Simulation summary

SrRuSi3 (strontium ruthenium silicide) [No. 107], (100) surface, 4.2 Å film by HSE06 (remark: doubtful: it includes the strain energy of another functional's geometry) -> E_surf 1.16 J m-2
ScHfZnIn intermetallic [No. 99], (110) surface, 8.9 Å film by PBEsol -> E_surf 1.42 J m-2
Ni3Ga2Al intermetallic [No. 123], (110) surface, 4.0 Å film by r²SCAN -> E_surf 1.45 J m-2
Sc6Sb3AsSe2(010) surface [No. 12], 17.7 Å film by r²SCAN -> E_surf 0.95 J m-2
cryolite-type Na3ScF6(001) surface, 4.1 Å film by r²SCAN -> E_surf 0.53 J m-2
TiMoC (titanium molybdenum carbide) [No. 109], (110) surface, 7.5 Å film by PET-OMat-S (machine-learned potential) -> E_surf 2.67 J m-2
ZrMoSi (zirconium molybdenum silicide) [No. 62], (010) surface, 3.5 Å film by r²SCAN -> E_surf 2.41 J m-2
Sr2AlBiO6 [I4/m], (100) surface, 5.6 Å film by r²SCAN -> E_surf 1.06 J m-2
IrSi [P21/c], (100) surface, 4.2 Å film by r²SCAN -> E_surf 1.62 J m-2
Cu2Al5 [I4/mmm], (110) surface, 9.9 Å film by MACE-MPA-0 (machine-learned potential) -> E_surf 1.04 J m-2
In2ZrTe3 (indium zirconium telluride) [No. 12], (010) surface, 12.8 Å film by r²SCAN -> E_surf 0.47 J m-2
Au8AgZn6 intermetallic [No. 148], (10-11) surface, 11.9 Å film by LDA (remark: doubtful: it includes the strain energy of another functional's geometry) -> E_surf 1.02 J m-2